DFT results

Crystal; Functional; Remark; Forward barrier height from the neighboring reactant-side minimum to the saddle point [eV]; Reverse activation energy relative to the adjacent product-side local minimum [eV]
*Al(CH3)2Cl → *Al(CH3)2 + *Cl over Rh(211); non-spin-polarized r²SCAN+rVV10//rev-vdW-DF2 in VASP; "the same calculation in rev-vdW-DF2 missed its lab check; these minima needn't be the lowest"; 0.060; 0.153